Computed values

| Formula | Space group | Method | Result |
|---|---|---|---|
| wurtzite SiGe | - | r2SCAN+rVV10 | volume 21 Å³ per atom |
| AlScLa2O6 | Fm-3m | B3LYP | theoretical band gap 5.1 eV |